Simulation summary

## MgSiTeO6 (P-31c)
r2SCAN shifted to the HSE06 gap results
ordinary index n_o at 589 nm (E ⊥ c): 1.86
refractive index n in the crystallographic c direction at λ = 589 nm: 1.75

## Rb2Si2S5 (C2/c)
r2SCAN+rVV10 shifted to the HSE06 gap results
real part of the refractive index at 589 nm with the electric field 33° off the a axis: 2.03
refractive index n_b at 589 nm: 2.04
principal index of refraction at λ = 589 nm with vibration direction 50° from c: 2.05